[MEAM (force field)] Ni3Co2 (space group C2/c): frequency of the lowest Γ-point optical mode (negative values denote imaginary frequencies) = 157.7 cm⁻¹
[DFT-r2SCAN] B2NP, isolated sheet, lattice parameters set to B2NAs values: frequency of the lowest Γ-point optical mode (negative values denote imaginary frequencies) = 216.5 cm⁻¹
[DFT-r2SCAN] V2RuNi3 (space group P4/mmm): frequency of the lowest Γ-point optical mode (negative values denote imaginary frequencies) = 101.3 cm⁻¹
[MACE-MPA-0 (machine-learned potential)] Mn3As2O8 (space group P-1) (remark: not the ground state): frequency of the lowest Γ-point optical mode (negative values denote imaginary frequencies) = -64.84 cm⁻¹
[SevenNet-l3i5 (machine-learned potential)] NaRuBi2O6 (space group R3): frequency of the lowest Γ-point optical mode (negative values denote imaginary frequencies) = 69.71 cm⁻¹
[MACE-MPA-0 (machine-learned potential)] SnGe2SiS8 (space group P-4): frequency of the lowest Γ-point optical mode (negative values denote imaginary frequencies) = 55.74 cm⁻¹
[DFT-PBEsol] HgCu3S3Te (space group P3m1): frequency of the lowest Γ-point optical mode (negative values denote imaginary frequencies) = 27.82 cm⁻¹
[DFT-PBEsol] Na3SbO4 (space group I-43m): frequency of the lowest Γ-point optical mode (negative values denote imaginary frequencies) = -57.21 cm⁻¹, relative permittivity εr (electronic contribution, averaged over directions) = 3.303, direction-averaged n(0) = 1.817, birefringence Δn (ne − no) = 0.000
[DFT-PBEsol] TaAg2Al5 (space group I4/mmm): frequency of the lowest Γ-point optical mode (negative values denote imaginary frequencies) = 80.87 cm⁻¹
[PET-OMat-S (machine-learned potential)] HfZr7B4N4 (space group Cm): frequency of the lowest Γ-point optical mode (negative values denote imaginary frequencies) = 115.9 cm⁻¹
[DFT-PBEsol] Sr2Pt3CdSb4 (space group P-4m2): frequency of the lowest Γ-point optical mode (negative values denote imaginary frequencies) = -35.95 cm⁻¹
[PET-OMAD-S (machine-learned potential)] Sc5GaAs6 (space group P4/mmm): frequency of the lowest Γ-point optical mode (negative values denote imaginary frequencies) = 35.60 cm⁻¹